Computed values

| Formula | System | Method | Remark | Effective coordination number in cation layer 1 (counted from the polarization's positive face) | Effective coordination number in cation layer 2 (counted from the polarization's positive face) | Effective coordination number in cation layer 3 (counted from the polarization's positive face) | Effective coordination number in cation layer 4 (counted from the polarization's positive face) | Effective coordination number in cation layer 5 (counted from the polarization's positive face) | Effective coordination number in cation layer 6 (counted from the polarization's positive face) |
|---|---|---|---|---|---|---|---|---|---|
| freestanding (101)-oriented HfO2 thin film 8 cation layers thick, cut from the ferroelectric orthorhombic Pca2_1 phase | polar axis c, with 3 × (O replaced by 2 F) on each face per 36 Å² cell | r²SCAN+rVV10 | not checked against measurements; it may have no barrier to the lower form; only metastable | 5.6 | 7.3 | 6.6 | 6.4 | 6.3 | 6.6 |